Computed values

Crystal & System & Method & Remark & ¹³C Fermi contact term a [MHz] & ¹³C anisotropic hyperfine parameter b (A∥ = a + 2b) [MHz] \\
\hline
diamond (C) & Se$_\text{C}$, charge +1, spin 1/2, about Cs symmetry, nucleus: C with 4 C at 1.54 to 1.57 Å, 2.93 Å from the atom with the most spin & r2SCAN on HSE06 geometries & in a test radical the isotropic part was over 25% off the all-electron value & 38.2 & 1.03 \\